Crystal	Space group	Functional	Remark	Formation enthalpy [eV/atom]
SnRb2Br3Cl3	Fmm2	PBEsol	doubtful: it includes the strain energy of another functional's geometry	-1.44
W3TaGeSi7	Cm	SevenNet-l3i5 (machine-learned potential)	-	-0.33
2H-NbSe2	-	PET-OMat-S (machine-learned potential)	doubtful: it includes the strain energy of another functional's geometry	-0.83
ordered InTe0.5Se0.5	P3m1	SevenNet-0+D3(BJ) (machine-learned potential)	-	-0.37
Al2Nb3Ti3C4	P-3m1	PBE	doubtful: it includes the strain energy of another functional's geometry	-0.75
Sc3LuGd4O12	P-1	SevenNet-l3i5 (machine-learned potential)	-	-3.51
YSc2InGa2N6	Cm	PET-OMat-S (machine-learned potential)	-	-0.85
bulk Janus 3R-MoSSe	-	r²SCAN+rVV10	doubtful: it includes the strain energy of another functional's geometry	-0.89
IrMnBr6	C2/c	rev-vdW-DF2	-	-0.71
GaIn2Te3	P-3m1	optB88-vdW	-	-0.32
ordered KBr0.5I0.5	P4/mmm	r²SCAN	doubtful: it includes the strain energy of another functional's geometry	-1.88
Hf5CN4	Immm	PBEsol	-	-1.82